{"compound": "SrCaSn2O6", "space_group": "P4/mmm", "method": "DFT (PBEsol)", "formation energy [eV per atom]": -2.23}
{"compound": "GeCTe4", "space_group": "Cc", "method": "optB86b-vdW", "remark": "doubtful: it includes the strain energy of another functional's geometry", "formation energy [eV per atom]": 0.53}
{"compound": "GaB5N4P2", "space_group": "Cm", "method": "MACE-MPA-0 (machine-learned potential)", "remark": "doubtful: it includes the strain energy of another functional's geometry", "formation energy [eV per atom]": -0.36}
{"compound": "HfNb2VO8", "space_group": "Cmmm", "method": "DFT (PBEsol)", "formation energy [eV per atom]": -2.82}
{"compound": "W3Fe", "space_group": "R-3m", "method": "DFT (PBEsol)", "formation energy [eV per atom]": 0.15}
{"compound": "Sr2TiSnO6", "space_group": "Fm-3m", "method": "DFT (PBEsol)", "formation energy [eV per atom]": -2.76}
{"compound": "Ca2BiTaO6", "space_group": "Pmm2", "method": "MACE-MPA-0 (machine-learned potential)", "remark": "doubtful: it includes the strain energy of another functional's geometry", "formation energy [eV per atom]": -2.55}
{"compound": "CoPt2NiGe4", "space_group": "Pm", "method": "PET-OMat-S (machine-learned potential)", "formation energy [eV per atom]": -0.37}
{"compound": "Mn2Ni4ZnGe", "space_group": "C2/m", "method": "DFT (LDA)", "remark": "doubtful: it includes the strain energy of another functional's geometry", "formation energy [eV per atom]": -0.21}
{"compound": "Fe4Se3Te", "space_group": "Pmm2", "method": "SevenNet-l3i5 (machine-learned potential)", "formation energy [eV per atom]": -0.06}
{"compound": "BiOCl", "space_group": "Pnma", "experimental value": "BiOCl (tetragonal, P4/nmm): formation enthalpy = -366.9 kJ/mol, or -1.268 eV/atom (298 K)", "method": "DFT (LDA)", "formation energy [eV per atom]": -1.61}
{"compound": "KLaZr2O6", "space_group": "Amm2", "method": "DFT (PBE)", "formation energy [eV per atom]": -3.22}
{"compound": "HfTiS4", "space_group": "P3m1", "method": "rev-vdW-DF2", "formation energy [eV per atom]": -1.57}
{"compound": "fluorite-type SnO2", "space_group": "Fm-3m", "experimental value": "SnO2 (tetragonal, P42/mnm): formation enthalpy = -577.6 kJ/mol (298.15 K)", "method": "DFT (PBE)", "formation energy [eV per atom]": -1.40}
{"compound": "HfZrCrN3", "space_group": "P3m1", "method": "AM05", "remark": "not the ground state; doubtful: it includes the strain energy of another functional's geometry", "formation energy [eV per atom]": -1.56}
{"compound": "BaSrNF", "space_group": "R3m", "method": "DFT (PBEsol)", "formation energy [eV per atom]": -1.85}
{"compound": "AgVSe2", "space_group": "R-3m", "method": "DFT (PBEsol)", "remark": "not the ground state", "formation energy [eV per atom]": -0.33}
{"compound": "ZrNb3O8", "space_group": "Cmmm", "method": "DFT (PBE)", "formation energy [eV per atom]": -2.68}
{"compound": "TaNbPt6", "space_group": "P4/mmm", "method": "DFT (PBEsol)", "remark": "doubtful: it includes the strain energy of another functional's geometry", "formation energy [eV per atom]": -0.53}
{"compound": "ZnTiO2Cl2", "space_group": "Pmm2", "method": "vdW-DF-cx", "formation energy [eV per atom]": -2.16}
{"compound": "Co3PtSi4", "space_group": "R3", "method": "DFT (PBEsol)", "remark": "doubtful: it includes the strain energy of another functional's geometry", "formation energy [eV per atom]": -0.59}
{"compound": "TiTaCSi", "space_group": "R3m", "method": "PET-OMAD-S (machine-learned potential)", "formation energy [eV per atom]": -0.69}
{"compound": "LiHNb2O6", "space_group": "R3", "method": "DFT (PBEsol)", "formation energy [eV per atom]": -2.30}
{"compound": "Sc3B5N8", "space_group": "P3m1", "method": "r²SCAN+D3(BJ)", "formation energy [eV per atom]": -0.51}